DFT results

1. reaction Ru(tmm)(CO)3* + O* → Ru(CO)3* + CH2C(CH2)CH2O* on Ru(0001) precovered with 5.0 O per nm², 1.59 nm² cell, tmm: trimethylenemethane: harmonic transition-state theory on rev-vdW-DF2 (remark: this method missed its lab check on clean surfaces' barriers; the barrier may be too low, as DFT didn't follow the whole path; DFT didn't follow the whole path; the saddle is mainly another motion than the bond's breaking; may be too fast, as any rise to the separated fragments isn't counted) log10(kf/s⁻¹) at 200 °C, per site at unit coverages -2.3, log10(kf/s⁻¹) at 300 °C, per site at unit coverages 0.3, log10(kf/s⁻¹) at 400 °C, per site at unit coverages 2.0